DFT results

formula  space group  case  functional  remark  result
unsupported 6-cation-layer Hf0.5Zr0.5O2 (110) slab cleaved from the tetragonal P42/nmc phase  -  indexed with a = 3.6 Å, b = 3.6 Å, c = 5.2 Å, Hf and Zr on alternating planes, each surface with 1 NH in place of O per 26 Å²  one-shot HSE06 on r2SCAN+rVV10 orbitals and geometries  not checked against measurements; it may have no barrier to the lower form; sensitive to the arrangement of H; only metastable; the k-mesh can miss a band edge  E_vac − E_VBM averaged over both surfaces 6.33 eV; average electron affinity (EA) of the top and bottom surfaces 2.25 eV; theoretical E_g (counting any surface states) 4.09 eV
W(110) (clean surface)  -  C atom (bonded to 3 H and C) of intact adsorbed EtSH, at a coverage of 0.88/nm²  RPBE ΔSCF on r2SCAN+rVV10 geometries  its lab check passed, but had no case like this; at best metastable, as a reacted form is lower; a charge-transfer final state, so the main line may lie higher  C 1s core-level binding energy relative to E_F (calibrated against one experimental peak) 285.34 eV
displacement of H2O from [Ru(NH3)2(H2O)4]³⁺ by NH3 to form [Ru(NH3)3(H2O)3]³⁺ in aqueous solution  -  -  r2SCAN-D4/SMD//B3LYP-D4 with no outer waters  the same calculation in ωB97M-V/SMD missed its lab check; the method's mean absolute error on like measurements is 8.8 log units  log K for binding at 25 °C 10.1
the gas-phase dissociation CuCl(py) → Cu(py) + Cl  -  py: pyridine  r2SCAN-D4//ωB97X-D3(BJ)  not checked against measurements  bond dissociation energy at 0 K 5.09 eV
diamond-cubic Ge  Fd-3m  vacancy of Ge, net spin 0 μB at charge 0 and 1 μB at charge -1  HISS  the spin is unsure; from an extrapolated curve; such barriers missed their lab check, and real ones can be far lower  height of the crossing point above the initial-state minimum in the configuration coordinate diagram, electron capture at q = 0 0.83 eV
wurtzite BeO  -  point defect Li_i, +1 charge state, 1 × 10²⁰ defects per cm³, excluding scattering by free carriers, isotropic average  r2SCAN + T-matrix and Boltzmann transport  this method missed its lab check on dopants that give free carriers; the defect's scattering is probably a little low  κ_lat at room temperature with defect-induced IFC changes alone (defect mass set to zero) 246 W/m-K
a free-standing (101) film of 5 cation layers cut from tetragonal (P42/nmc) HfO2  -  indexed on a 3.6 × 3.6 × 5.2 Å cell, with 2 H2O taken up on each face per 45 Å² cell  LDA on r2SCAN+rVV10 geometries  the same calculation in r2SCAN+rVV10 missed its lab check; it may have no barrier to the lower form; only metastable  surface energy (mean of both faces, relative to the crystal and free H2O at 0 K) 0.13 J/m^2; binding energy per adsorbed H2O relative to the pristine film (negative for favorable binding) -1.881 eV
the gas-phase dissociation V(SiH3)3⁺ (rearranged) → V(SiH3)2⁺ (rearranged) + SiH3  -  -  ωB97M-V//ωB97X-D3(BJ)  not checked against measurements  energy of dissociation at 0 K 1.75 eV
reaction of HF with MoO2(OH)–OMoO2OH (model compound for MoO3) that cleaves the Mo–O linkage in aqueous solution  -  3 additional explicit water molecules, 1 M etchant, pathway in which the metal first binds the incoming group  B3LYP-D4/C-PCM  this method missed its lab check; the metal has fewer neighbors than in many solids, so may react far more easily than its film; the metal may hold too few waters; ωB97M-V's barriers on metals are below measured ones; forms with a further bridge, which can be much lower, were left out  free-energy increase ΔG at 25 °C between the two states identified by ωB97M-V as setting the barrier 46.0 kJ/mol
bare Cu(111) slab  -  inhibitor layer of butylsilane (bound by SiH3(nBu) → SiC4H11* + ½ H2), cell footprint 1.48 nm²  rev-vdW-DF2//r2SCAN+rVV10  r2SCAN+rVV10 missed its lab check on layers' densities and losses  differential adsorption reaction energy per molecule, 4 → 4.7 molecules/nm² (negative = exothermic) -0.54 eV; differential adsorption reaction energy per molecule, 4.7 → 5.4 molecules/nm² (negative = exothermic) -0.65 eV
gas-phase dissociative electron attachment e⁻ + Al(NEt2)2 → Al(NEt2) + NEt2⁻  -  -  ωB97M-V//ωB97X-D3(BJ)  not checked against measurements  thermodynamic threshold energy at 0 K 1.11 eV
gas-phase dissociation AsHMe2 → AsHMe + CH3  -  -  PBE0-D3(BJ)//ωB97X-D3(BJ)  not checked against measurements  bond dissociation energy at 0 K 2.66 eV
surface reaction SiH2F2_ads → SiHF2_ads + H_ads on tetragonal MoSi2(110) terminated by both Mo and Si atoms  -  -  harmonic transition-state theory on RPBE//rev-vdW-DF2  it probably has a faster way to split  log10(k_1/s⁻¹), forward step, T = 200 °C 12.5; log10(k_1/s⁻¹), forward step, T = 300 °C 12.6; log10(k_1/s⁻¹), forward step, T = 400 °C 12.7; log10 of the backward rate constant in site⁻¹ s⁻¹ at 300 °C and unit coverages 12.1; reactive sticking coefficient at 300 °C (log10) 0.0
bilayer heterostructure of H-WSTe atop MoSe2 (stacking sequence AbA CaC, S-W-Te with S at the interface)  -  site order bottom to top, uppercase = anion, coherently strained layers  rev-vdW-DF2  not checked against measurements; sensitive to the choice of valence shells  relative stacking energy (AbA BcB set to zero) 7.30 meV per unit cell; interlayer distance between facing atomic planes 3.072 angstrom
gaseous bis(cyclopentadienyl)dihydridotungsten (WCp2H2)  -  W atom (bonded to 2 H and 10 C), molecule in vacuo  r2SCAN ΔSCF on r2SCAN+rVV10 geometries  its lab check passed, but lacked some of these elements; its calibration, in a metal, may not carry over; less sure for a transition metal in a compound  tungsten 4f7/2 ionisation energy referred to the vacuum level and calibrated against one measured line 37.09 eV
otherwise H-covered Si(001)-2×1  -  reaction SiH2Cl* + H* → SiH2* + HCl(g) (elimination from an adsorbed fragment; the group's Cl leaves with the other site's H) at the two atoms of one dimer (Ge-SiH2Cl and Ge-H), 2.36 nm² cell  rev-vdW-DF2//r2SCAN+rVV10  not checked against measurements; a lower path may exist  forward barrier from the beginning of the reaction path 2.55 eV
NiAl(110) surface carrying 26.0 adsorbed oxygen atoms per nm², with no adsorbates beforehand  -  removal of one surface atom as AlO(g), simulation cell with a 0.92 nm² cross-section parallel to the surface  RPBE//r2SCAN+rVV10  not checked against measurements; a rebuilt layer, which a real surface needn't reach; an upper bound  energy of removal at the most favourable site found, using surface ligands where any are needed 8.13 eV
amorphous InGaZnO4 (cooled at 270 K/ps)  -  In atom (bonded to 5 O; 3.83 Å from the defect) at interstitial H (charge -1; as a hydroxyl; nearest metals Ga at 2.4 Å, In at 2.5 Å, Zn at 2.5 Å, In at 2.8 Å and In at 2.8 Å)  DFT-r2SCAN  such values missed their lab check, which had only other elements; a learned potential made the glass; metals trap two of the electrons, and in HSE06 such forms are almost never as stable as charge +1; includes a lasting rearrangement of the glass  C_Q(¹¹⁵In) 248 MHz; asymmetry parameter of the nuclear quadrupole interaction 0.36
the gas-phase dissociative ionization e⁻ + SiF(NH3) → SiF + NH3⁺ + 2 e⁻  -  -  r2SCAN-D4//ωB97X-D3(BJ)  not checked against measurements  thermodynamic threshold energy at 0 K 10.82 eV
rearranged model of OH-containing a-SiO2 with HF adsorbed at an areal density of 2.8 nm⁻²  -  simulation cell with a 1.45 nm² cross-section parallel to the surface  r2SCAN+rVV10  a rebuilt layer, which a real surface needn't reach; one patch of a glass that a learned potential made  vacuum level offset between the modified and unmodified surfaces (modified minus unmodified), referenced to the bulk-like region of the slab 0.71 eV
monoclinic (P21/c) HfO2 with Nb on 12.5% of the cation sites and N on 6.25% of the anion sites  -  stress-free, one quasi-random Hf28Nb4O60N4 cell  DFT-HSE06  not checked against measurements  theoretical E_g (counting any defect levels) 4.15 eV
O interstitial in 1:2:1 (In:Ga:Zn) amorphous In-Ga-Zn oxide  -  site hosting a peroxo group at net defect charge 0, with Ga–O (1.97 Å) and Zn–O (2.06 Å) bonds to one atom and two In–O bonds (2.15, 2.16 Å) to the other  DFT-r2SCAN  a learned potential made the glass; not checked against measurements, and a related check on crystals missed; a single hole may be bound too weakly; one site in one model  effective two-electron correlation energy (U_eff) -0.97 eV
ordinary Si–O bond in the vicinity of the interface of amorphous La2O3 on amorphous SiO2  -  2.7 Å into the amorphous SiO2 from interface 1, total charge 0, reaction: Si-O + H2O → Si-OH + H-O  DFT-HSE06  one path at one site in one model; more than one step, with one saddle converged; not checked against measurements  TS energy referenced to the separated reactants, neutral site and gas-phase H2O 1.02 eV
gaseous InMe(NiPr2)  -  name: (diisopropylamido)(methyl)indium  ωB97M-V//ωB97X-D3(BJ)  not checked against measurements  IE_v 6.78 eV; adiabatic ionization energy 5.52 eV; vertical EA 0.99 eV; AEA 1.59 eV; anion vertical detachment energy 1.86 eV